DFT results

Task: estimate the DFT-LDA result for Fr2RhF5 (#123) ((001)-plane biaxial strain: -1%).
Answer: magnetic moment 0.0 μB per atom

Q: What does vdW-DF give for CuC4N2H4Cl2 (#12) (under 6 GPa pressure)?
A: The magnetic moment is 0.1 μB per atom.

Task: estimate the BLYP result for CrFe2Ir9 (#164).
Answer: magnetic moment 0.6 μB per atom

Task: estimate the HISS result for FePd2Cu (#123) (uniaxially strained by +0.75% along [001]) (remark: doubtful: it relaxed to a cell whose proportions differ from the given one's by over 8%).
Answer: magnetic moment 1.0 μB per atom

Task: estimate the r2SCAN meta-GGA result for Fe2CuAl3 (#123) (uniaxially strained by -1.5% along [110]).
Answer: magnetic moment 0.0 μB per atom

Q: What does DFT (PBEsol) give for FeIr2 (#164)?
A: The magnetic moment is 0.8 μB per atom.

Q: What does revTPSS give for TiVS2Se2 (#164)?
A: The magnetic moment is 0.1 μB per atom.

Q: What does WC give for PbFeO3 (#221)?
A: The magnetic moment is 0.7 μB per atom.

Q: What does HSE06 hybrid DFT give for EuAgSeF (#129) (uniaxially strained by +2% along [110])?
A: The magnetic moment is 1.8 μB per atom.

Q: What does HSE06 hybrid DFT give for VMo3Ru4 (#187)?
A: The magnetic moment is 0.2 μB per atom.

Q: What does DFT-LDA give for Ca2IrNi (R3m)?
A: The magnetic moment is 0.0 μB per atom.

Task: estimate the AM05 result for V2Co3 (#139) (under 8 GPa pressure).
Answer: magnetic moment 0.3 μB per atom

Q: What does DFT (PBEsol) give for Zr2VAl3 (R-3m) (+2.4% uniaxial strain along [0001])?
A: The magnetic moment is 0.1 μB per atom.

Q: What does WC give for TiNbF6 (#225)?
A: The magnetic moment is 0.4 μB per atom.

Task: estimate the DFT (PBEsol) result for NiWF6 (#148).
Answer: magnetic moment 0.0 μB per atom

Q: What does r2SCAN meta-GGA give for vanadium dioxide(R) ((110)-plane biaxial strain: +0.75%)?
A: The magnetic moment is 0.3 μB per atom.

Task: estimate the PBEsol+SOC result for Ni3O8 (#148) (remark: not the ground state).
Answer: magnetic moment 0.3 μB per atom

Q: What does DFT (PBEsol) give for Ruddlesden-Popper Sr3Fe2O6 (remark: not the ground state)?
A: The magnetic moment is 0.8 μB per atom.

Task: estimate the HISS result for ScMnAsO (#129) ((001)-plane biaxial strain: +1%).
Answer: magnetic moment 1.2 μB per atom

Task: estimate the PBEsol+SOC result for Co2TiAl (#123).
Answer: magnetic moment 0.2 μB per atom
Experiment gives Co2TiAl (Fm-3m) a saturation moment per atom of 0.177 μB (at 4.2 or 5 K).

Q: What does DFT-LDA give for MgTiNi2 (#225) (cell parameters taken from MgZrNi2)?
A: The magnetic moment is 0.0 μB per atom.

Q: What does AM05 give for InNi2Sn (#123) (cell parameters taken from PdNi2Sn)?
A: The magnetic moment is 0.0 μB per atom.

Task: estimate the HSEsol result for Sr2IrRuFe2Sn4 (#21) (cell parameters taken from Sr2IrRuFe2Ge4).
Answer: magnetic moment 0.6 μB per atom

Q: What does HSE06 hybrid DFT give for CrMo (#227) (cell parameters taken from VMo)?
A: The magnetic moment is 0.0 μB per atom.

Task: estimate the DFT-LDA result for TiW2Mo2C5 (P3m1).
Answer: magnetic moment 0.0 μB per atom

Task: estimate the r2SCAN+rVV10 result for CaFeOS (P21).
Answer: magnetic moment 0.0 μB per atom

Task: estimate the HISS result for YMn2Pb2 (#139) (remark: not the ground state).
Answer: magnetic moment 1.7 μB per atom

Q: What does HSE06 hybrid DFT give for Y6Co4NiPd (I4/mmm)?
A: The magnetic moment is 0.2 μB per atom.

Task: estimate the MGGAC result for NaBaAgVSe4 (#82).
Answer: magnetic moment 0.1 μB per atom

Q: What does PBEsol+SOC give for Fe2Co3Ni (C2/m)?
A: The magnetic moment is 1.7 μB per atom.

Task: estimate the rev-vdW-DF2 result for TcNiPdSe6 (#149) (remark: doubtful: a missing or small moment may come from starting with too little spin, or none).
Answer: magnetic moment 0.0 μB per atom

Task: estimate the DFT (PBEsol) result for R-phase bismuth ferrite ((0001)-plane biaxial strain: -1%).
Answer: magnetic moment 0.0 μB per atom
In experiments on BiFeO3 (perovskite), the saturation moment per atom is 0.01 μB (in a saturating field, 5 K, weak ferromagnetism of canted antiferromagnet, epitaxial film, SQUID magnetometry).